Compound & Symmetry & Method & Atomic volume [Å³/atom] \\
\hline
Lu4Co6NiGa & R-3m & r²SCAN & 15.2 \\
spinel Y$_{2}$MgTe$_{4}$ & - & r²SCAN+rVV10 & 34.8 \\
CrTa$_{16}$Mo$_{7}$O$_{48}$ & P1 & r²SCAN+U & 11.9 \\
Th2Co2In & P4/mbm & r²SCAN & 21.9 \\